Computed values

Ag2LiSbS4 (#121) was studied in DFT (PBEsol), where its elastic Debye temperature θ_D equals 200.2 K.
Within MACE-MPA-0 (machine-learned potential), Hf3RhMn2Al3 (#189) (remark: doubtful: it relaxed to a cell whose proportions differ from the given one's by over 8%) is found to have a bulk elastic modulus of 114 GPa.
Within LAK, YCoOsGe2 (I-4m2) is found to have a density of electronic states g(E) within roughly 0.2 eV on either side of the Fermi level of 0.397 states/eV per atom.
W4CoAl3 (#8) was studied in PET-OMat-S (machine-learned potential), where its minimum optical phonon frequency ω_min at the Γ point (imaginary modes negative) equals 68.06 cm⁻¹.